HISS predicts that F on O's site next to Mg on Si's site in α-quartz SiO2 in P3221 (net spin 1 μB at charge +2 and 0 μB at charge +1) (remark: it has rearranged away from the named sites; such values missed their lab check) has a relaxation energy (charge +2, from the geometry of charge +1) of 1.59 eV, a Huang Rhys factor (charge +2, from the geometry of charge +1) of 35, an effective phonon energy (charge +2, along the +2/+1 configuration coordinate) of 39 meV, a relaxation energy (charge +1, from the geometry of charge +2) of 1.76 eV, a Huang Rhys factor (charge +1, from the geometry of charge +2) of 33 and an effective phonon energy (charge +1, along the +2/+1 configuration coordinate) of 47 meV.